Calculated properties

Calculations on a two-dimensional structure of BiSbSeTe2 (P2/m, No. 10) (1L) with r2SCAN+D3(BJ) yield an effective mass of electrons of 0.11 mₑ. With PBE+D3(BJ), we obtain for a two-dimensional structure of MnBi2Te4 (R-3m, No. 166) (layer count 2) an effective mass of electrons of 0.65 mₑ. With DFT-PBEsol, we obtain for MgCdZn2O4 (P2/m, No. 10) an effective mass of electrons of 0.19 mₑ. Calculations on 3R-WS2 (R3m, No. 160) with DFT (LDA) yield an effective mass of electrons of 0.56 mₑ. Calculations on In2GaAl2As5 (Cm) with DFT-PBEsol yield an effective mass of electrons of 0.04 mₑ. Calculations on Cd8TeSe6S (F-43m) with DFT-PBE yield an effective mass of electrons of 0.05 mₑ. Calculations on TaVW2O11 (R3m, No. 160) with PBE+D3(BJ) yield an effective mass of electrons of 0.84 mₑ. With DFT-PBEsol, we obtain for Li4GeSiS6 (Cm, No. 8) an effective mass of electrons of 0.76 mₑ. With DFT-PBE, we obtain for MgCdIn4O8 (F-43m, No. 216) an effective mass of electrons of 0.18 mₑ. With DFT-PBE, we obtain for InAlS3 (R3c, No. 161) an effective mass of electrons of 0.13 mₑ. Calculations on Cs2LiGaH6 (P-3m1, No. 164) with DFT (LDA) yield an effective mass of electrons of 0.39 mₑ. Calculations on a sheet of beta-GaS (P63/mmc) (4 layers) with r2SCAN+D3(BJ)-ATM yield an effective mass of electrons of 0.50 mₑ. With DFT-PBEsol, we obtain for SnSi3O8 (C2, No. 5) an effective mass of electrons of 0.75 mₑ. Calculations on a two-dimensional structure of rucklidgeite (PbBi2Te4) (R-3m, No. 166) (layer count 2) with LAK yield an effective mass of electrons of 0.12 mₑ. Calculations on InAlO3 (R3c) with mBJ yield an effective mass of electrons of 0.37 mₑ. With PBE+D3(BJ), we obtain for ZnCdHg2I8 (I-42m, No. 121) an effective mass of electrons of 0.23 mₑ. With DFT-PBE, we obtain for Be2Cd4ZnHgSe8 (Cm) an effective mass of electrons of 0.09 mₑ. With DFT-PBE, we obtain for AgCrP2Se6 (C2, No. 5) an effective mass of electrons of 0.91 mₑ. With DFT-PBEsol, we obtain for WTeO6 (P2_1, No. 4) an effective mass of electrons of 0.61 mₑ. Calculations on Li3AlGa2O6 (C2/m, No. 12) with DFT-PBEsol yield an effective mass of electrons of 0.45 mₑ. With DFT-PBEsol, we obtain for LaGe2TaO8 (I-4m2, No. 119) an effective mass of electrons of 0.43 mₑ. With DFT-r2SCAN, we obtain for a two-dimensional structure of Sn3S2Se4 (R3, No. 146) (layer count 2) an effective mass of electrons of 0.34 mₑ. With GLLB-SC, we obtain for HfZrS2Se2 (P2/m, No. 10) an effective mass of electrons of 0.48 mₑ. With DFT-PBEsol, we obtain for NaLaHfZrO6 (Cm, No. 8) (remark: doubtful) an effective mass of electrons of 1.09 mₑ.